Computed values

We ran r²SCAN on WNi3 (#194) and found that its volume per atom is 12 Å3/atom.
We ran HSE06+D3(BJ) on ordered Mo0.25W0.75Te2 (#2) and found that its DOS near EF (about ±0.4 eV) is 0.156 states/eV per atom.